Calculations on the gas-phase dissociation Si(SiH3)Cl2⁺ → Si(SiH3)Cl + Cl⁺ with ωB97M-V//ωB97X-D3(BJ) (remark: not checked against measurements) yield a dissociation energy D_0 of 9.31 eV.
Calculations on the gas-phase dissociation SnMe3(NSi2H6)⁺ → SnMe2(NSi2H6) + CH3⁺ with ωB97M-V//ωB97X-D3(BJ) (remark: not checked against measurements) yield a dissociation energy D_0 of 4.39 eV.
With ωB97M-V//ωB97X-D3(BJ), we obtain for the gas-phase dissociation Sn(vinyl)3⁺ → Sn(vinyl)2 + C2H3⁺ (remark: not checked against measurements) a dissociation energy D_0 of 4.11 eV.
Calculations on removal of a neutral NH2 fragment from WO2(NH2)⁺ in vacuum to leave WO2⁺ with ωB97M-V//ωB97X-D3(BJ) (remark: not checked against measurements) yield a dissociation energy D_0 of 4.75 eV.